Simulation summary

GaSb(110) covered by cubic ZnS(110) by r2SCAN+rVV10 -> work of separation 0.36 J/m², shortest distance across 2.39 Å, interface dipole 0.36 eV
Fm-3m KBr(110) on R-3 CaPtF6(01-12) by r2SCAN+rVV10 with HSE06 band edges -> valence offset (film less substrate) 1.88 eV, conduction offset (film less substrate) 2.75 eV
InNbO4(110) covered by LaMg(100) by r2SCAN+rVV10 -> shortest distance across 2.29 Å, interface dipole -0.92 eV
La on top of ZnO(10-10) by r²SCAN -> interface energy -8.58 J/m²
ZnCN2(110) covered by SrCN2(11-20) by r2SCAN+rVV10 -> work of separation 1.11 J/m², shortest distance across 1.99 Å, interface dipole -1.95 eV
interface of β-Ga2O3 with β-(AlxIn1−x)2O3 (x = 0.75), coherently strained to (010)-oriented β-Al0.5In0.25Ga1.25O3 by a dielectric-dependent hybrid + spin-orbit coupling (remark: this method failed a lab check: barrier for holes) -> hole barrier from the first layer into the second 0.233 eV
NiAl(110) on Ca-ended CaTiO3(010) (orthorhombic perovskite structure) by r2SCAN+rVV10 (remark: this method failed a lab check: a work of adhesion's change between two substrates) -> work of separation 1.14 J/m², work of adhesion (at most twice the metal's surface energy) 1.14 J/m², contact angle 116 degrees
P63/mmc InGaO3(0001) on R-3m Th3N4(0001) by r2SCAN+rVV10 -> work of separation 1.46 J/m², shortest distance across 1.87 Å, interface dipole -0.26 eV
Y3Al5O12(100) covered by HoTe(100) by r2SCAN+rVV10 (remark: this method failed a lab check: work of separation) -> work of separation 1.15 J/m²
monoclinic Al2O3(100) covered by hexagonal CuAlO2(10-10) by r2SCAN+rVV10 -> work of separation 0.86 J/m², shortest distance across 1.86 Å, interface dipole 0.09 eV
Au(001)–MgF2(100) (rutile type) interface by r2SCAN+rVV10 -> spacing 2.75 Å
I4/m Nb5Se4(110) on I4/mmm Ba2ZrS4(001) by r2SCAN+rVV10 (remark: this method failed a lab check: work of separation) -> work of separation 0.72 J/m²
PtS(101) covered by Mo2N(001) by r2SCAN+rVV10 (remark: this method failed a lab check: work of separation) -> work of separation 2.50 J/m²
Sn(110) covered by CuS2(100) by r2SCAN+rVV10 -> work of separation 0.77 J/m², shortest distance across 2.65 Å, contact potential 0.74 eV
ZnSiN2(010) covered by IrO2(100) by r2SCAN+rVV10 -> shortest distance across 1.47 Å, interface dipole 0.87 eV
CdSnAs2(110)/ZnSnAs2(110) heterostructure by HSE06 (remark: not checked against measurements) -> valence offset (film less substrate) 0.00 eV, conduction offset (film less substrate) -0.47 eV